{"formula": "amorphous SiO2 with 4.1 OH per nm²", "case": "reaction O-[C3H9Si]* + Ta(NtBu)(NMe2)3 → O-Ta(NtBu)(NMe2)2* + [C3H9Si]NMe2 (Ta(NtBu)(NMe2)3 = (tert-butylimido)tris(dimethylamido)tantalum) at a full inhibitor layer of (dimethylamino)trimethylsilane (bound by SiMe3(NMe2) + H* → SiC3H9* + C2H7N; 2.8 per nm²), 1.45 nm² cell", "xc": "HSE06-D3(BJ)//r2SCAN+rVV10", "remark": "not checked against measurements; one patch of a glass that a learned potential made; the slab has a lower form", "reaction energy from the separated reactants to the adsorbed products [eV]": 0.63, "ΔEr for non-interacting reactants going to non-interacting products [eV]": -0.14}
{"formula": "native oxide of Co metal (wurtzite CoO(0001) model, 5.7 bridging OH groups per nm²)", "case": "reaction C6H11O* + H2O → C6H12O + OH* at a full inhibitor layer of 3-hexyne (bound by hexyne + H* → C6H11*; 2.8 per nm²), 1.40 nm² periodic slab model", "xc": "HSE06-D3(BJ)//r2SCAN+rVV10", "remark": "r2SCAN+rVV10 missed its lab check on layers' densities and losses", "reaction energy from the separated reactants to the adsorbed products [eV]": 0.18, "ΔEr for non-interacting reactants going to non-interacting products [eV]": 0.66, "desorption energy E_des of the gas-phase product [eV]": 0.48}
{"formula": "hydroxylated wurtzite ZnO(0001) (5.6 bridging OH/nm²)", "case": "reaction Mo(CO)6 → MoC6O6* (in which the surface's O-H bond parts), 1.08 nm² periodic slab model", "xc": "optB88-vdW//r2SCAN+rVV10", "remark": "not checked against measurements; the polar slab has an unscreened field", "ΔE_rxn (separated reactants → adsorbed products, surface annealed) [eV]": -1.28}
{"formula": "bare Mo(110)", "case": "reaction [C12H28NSi]* + Mo(CO)6 → [C12H28NSi]Mo(CO)5* + CO at a full inhibitor layer of (dimethylamino)dimethyl(octyl)silane (bound by SiMe2(nOct)(NMe2) → SiC12H28N* + ½ H2; 2.6 per nm²), 1.54 nm² cell", "xc": "optB88-vdW//r2SCAN+rVV10", "remark": "not checked against measurements", "reaction energy from the separated reactants to the adsorbed products [eV]": -0.01, "ΔEr for non-interacting reactants going to non-interacting products [eV]": 0.24}
{"formula": "hydroxylated monoclinic HfO2(-111), with 2.3 terminal OH and 2.3 bridging OH per nm²", "case": "reaction O-H* + Hf(NMe2)4 → O-Hf(NMe2)3* + HNMe2 (Hf(NMe2)4 = tetrakis(dimethylamido)hafnium) at a full inhibitor layer of aniline (bound by aniline + OH* → C6H6N* + H2O; 4.6 per nm²), less one molecule per cell,, 1.31 nm² cell", "xc": "rev-vdW-DF2//r2SCAN+rVV10", "remark": "not checked against measurements", "ΔEr for non-interacting reactants going to non-interacting products [eV]": 1.59}
{"formula": "bare cubic TaN(100), distorted", "case": "reaction Hf(NO3)4 → HfN2O7* + NO2* + NO3* (in which further bonds part too), 1.54 nm² periodic slab model", "xc": "r2SCAN+rVV10", "remark": "not checked against measurements; a structure isn't fully relaxed; its electronic state is in doubt; other bonds change too; the ideal slab's distortion is peculiar to this cell", "reaction energy from the separated reactants to the adsorbed products [eV]": -14.25}
{"formula": "Si0.5Ge0.5(100) terminated with OH on the Si atom and H on the Ge atom of every dimer, on alternate sides of the row", "case": "reaction MoO2Cl2 → MoOCl2(H)* + O* (in which the surface's Si-Ge bond parts, with what it took from the surface in brackets) at a full inhibitor layer of (dimethylamino)trimethylsilane (bound by SiMe3(NMe2) + H* → SiC3H9* + C2H7N; 3.3 per nm²), less one molecule per cell,, 1.22 nm² periodic slab model", "xc": "r2SCAN+rVV10", "remark": "not checked against measurements; one random arrangement of the alloy; other bonds change too", "reaction energy from the separated reactants to the adsorbed products [eV]": -1.07}
{"formula": "clean tungsten (110) surface", "case": "reaction [C4H9S]* + ZrCl4 → Cl* + [C4H9S]ZrCl3* at a full inhibitor layer of butanethiol (bound by BuSH → C4H9S* + ½ H2; 6.1 per nm²), less one molecule per cell,, 1.48 nm² periodic slab model", "xc": "optB88-vdW//r2SCAN+rVV10", "remark": "not checked against measurements; the reference layer relaxed to a lower form", "reaction energy from the separated reactants to the adsorbed products [eV]": -1.27, "ΔEr for non-interacting reactants going to non-interacting products [eV]": 1.62}
{"formula": "amorphous Al2O3 with 7.2 OH per 100 Å² of surface", "case": "reaction MoCl5 → MoCl4* + Cl* at a full inhibitor layer of FC6H4NH2 (bound by FC6H4NH2 + OH* → C6H5NF* + H2O; 3.6 per nm²), 1.11 nm² periodic slab model", "xc": "HSE06-D3(BJ)//r2SCAN+rVV10", "remark": "not checked against measurements; its electronic state is in doubt; one patch of a glass that a learned potential made; the slab has a lower form", "reaction energy from the separated reactants to the adsorbed products [eV]": -0.42}
{"formula": "clean copper (110) surface", "case": "reaction [C4H9S]* + MoCl5 → Cl* + [C4H9S]MoCl4 at a full inhibitor layer of butanethiol (bound by BuSH → C4H9S* + ½ H2; 5.6 per nm²), less one molecule per cell,, 1.08 nm² periodic slab model", "xc": "optB88-vdW//r2SCAN+rVV10", "remark": "not checked against measurements", "ΔEr for non-interacting reactants going to non-interacting products [eV]": 0.09}
{"formula": "clean ruthenium (0001) surface", "case": "reaction Ru(tmm)(CO)3 → Ru(tmm)(CO)2* + CO* (Ru(tmm)(CO)3 = tricarbonyl(trimethylenemethane)ruthenium) at a full inhibitor layer of 1-hexene (bound by BuCHCH2 → C6H11* + ½ H2; 4.4 per nm²), less one molecule per cell,, 1.57 nm² periodic slab model", "xc": "r2SCAN+rVV10", "remark": "not checked against measurements; other bonds change too; the inhibitors move aside, over an unknown barrier", "reaction energy from the separated reactants to the adsorbed products [eV]": -1.99}
{"formula": "native Mo oxide modelled as amorphous MoO3 at an OH density of 4.1 nm⁻², after the reaction O-H* + MoO2Br2 → O-MoO2Br* + HBr", "case": "reaction MoO2Br* + H2 → MoHOBr(OH)*, 1.46 nm² periodic slab model", "xc": "ωB97M-V//r2SCAN+rVV10", "remark": "not checked against measurements; one patch of a glass that a learned potential made; the precursor's own reaction is doubtful; the reference surface relaxed to a lower form", "reaction energy from the separated reactants to the adsorbed products [eV]": 0.12}
{"formula": "bare TiN(100) slab", "case": "reaction Ru(EtCp)2 → C14H17Ru* + H* (by C-H scission, on the surface's metal atoms; Ru(EtCp)2 = bis(ethylcyclopentadienyl)ruthenium) at a full inhibitor layer of diethyl disulfide (bound by Et2S2 → 2 C2H5S*; 2.8 per nm²), less one molecule per cell,, 1.78 nm² periodic slab model", "xc": "r2SCAN+rVV10", "remark": "not checked against measurements; other bonds change too", "reaction energy from the separated reactants to the adsorbed products [eV]": 1.13}
{"formula": "H/Si(100)-(2×1) at one H per dimer atom", "case": "reaction Si-H* + NiCp2 → Si-Ni(C5H5)* + CpH (NiCp2 = bis(cyclopentadienyl)nickel), 1.18 nm² periodic slab model", "xc": "rev-vdW-DF2//r2SCAN+rVV10", "remark": "not checked against measurements", "reaction energy from the separated reactants to the adsorbed products [eV]": -0.36, "ΔEr for non-interacting reactants going to non-interacting products [eV]": -0.45}
{"formula": "a-Si3N4 with an areal density of 4.3 per nm² for NH2 and 4.3 per nm² for NH", "case": "reaction [C2H4S2]H* + Ru(EtCp)2 → [C2H4S2]Ru(EtCp)* + EtCpH (Ru(EtCp)2 = bis(ethylcyclopentadienyl)ruthenium) at a full inhibitor layer of 1,2-ethanedithiol (bound by ethanedithiol + NH2* → C2H5S2* + NH3; 3.4 per nm²), less one molecule per cell,, 1.16 nm² periodic slab model", "xc": "r2SCAN+rVV10", "remark": "not checked against measurements; its edge-sharing tetrahedra may be unusually reactive; one patch of a glass that a learned potential made; the reference layer relaxed to a lower form; the slab has a lower form", "reaction energy from the separated reactants to the adsorbed products [eV]": -0.30, "ΔEr for non-interacting reactants going to non-interacting products [eV]": 1.80}
{"formula": "4H-SiC(0001) with 1 ML of H (one atop each surface Si)", "case": "reaction Si-H* + Hf(OtBu)4 → Si-Hf(OtBu)3* + tBuOH (Hf(OtBu)4 = tetrakis(tert-butoxo)hafnium), 1.56 nm² periodic slab model", "xc": "ωB97M-V//r2SCAN+rVV10", "remark": "not checked against measurements; on the hexagonally stacked one of this polytype's two terraces", "ΔEr for non-interacting reactants going to non-interacting products [eV]": 0.73}
{"formula": "clean cobalt (0001) surface", "case": "reaction CoCp(CO)2 → Co(C5H5)(CO)* + CO* (CoCp(CO)2 = dicarbonyl(cyclopentadienyl)cobalt) at a full inhibitor layer of aniline (bound by aniline → C6H6N* + ½ H2; 2.0 per nm²), less one molecule per cell,, 1.47 nm² periodic slab model", "xc": "rev-vdW-DF2//r2SCAN+rVV10", "remark": "not checked against measurements", "reaction energy from the separated reactants to the adsorbed products [eV]": -3.26}
{"formula": "amorphous WO3 with 4.1 OH per nm² (a model of tungsten's native oxide)", "case": "reaction [C2H3O2]* + MoCl5 → Cl* + [C2H3O2]MoCl4 at a full inhibitor layer of acetic acid (bound by AcOH + OH* → C2H3O2* + H2O; 3.4 per nm²), 1.46 nm² cell", "xc": "r2SCAN+rVV10", "remark": "not checked against measurements; one patch of a glass that a learned potential made", "reaction energy from the separated reactants to the adsorbed products [eV]": -0.74, "ΔEr for non-interacting reactants going to non-interacting products [eV]": -0.09}
{"formula": "La2O3(0001) (hexagonal, hydroxylated, 10.0 OH/nm²)", "case": "reaction O-H* + HfCl4 → O-HfCl3* + HCl at a full inhibitor layer of aniline (bound by aniline + OH* → C6H6N* + H2O; 3.3 per nm²), less one molecule per cell,, 1.20 nm² periodic slab model", "xc": "optB88-vdW//r2SCAN+rVV10", "remark": "not checked against measurements; the slab has a lower form; the surface has many forms, and lower ones may exist", "ΔEr for non-interacting reactants going to non-interacting products [eV]": -1.48}
{"formula": "H/Ge(100)-(2×1) at one H per dimer atom", "case": "reaction Ge-H* + AsH3 → Ge-AsH2* + H2, 1.28 nm² periodic slab model", "xc": "r2SCAN+rVV10", "remark": "not checked against measurements", "reaction energy from the separated reactants to the adsorbed products [eV]": -0.55, "ΔEr for non-interacting reactants going to non-interacting products [eV]": -0.51, "desorption energy E_des of the gas-phase product [eV]": 0.04}
{"formula": "disordered RuO2 layer on Ru(0001), with 3.8 OH per nm² (a model of ruthenium's native oxide)", "case": "reaction MoCl5 → MoCl4* + Cl* at a full inhibitor layer of acetylacetone (enol) (bound by Hacac + OH* → C5H7O2* + H2O; 2.5 per nm²), less one molecule per cell,, 1.57 nm² periodic slab model", "xc": "r2SCAN+rVV10", "remark": "not checked against measurements; a structure isn't fully relaxed; its electronic state is in doubt; one patch of a glass that a learned potential made", "reaction energy from the separated reactants to the adsorbed products [eV]": -2.42}